Simulation summary

crystal & space group & theory & remark & formation energy from the elements [eV atom⁻¹] \\
\hline
GeInSbS4 & I-4m2 & revTPSS & doubtful: it includes the strain energy of another functional's geometry & -0.28 \\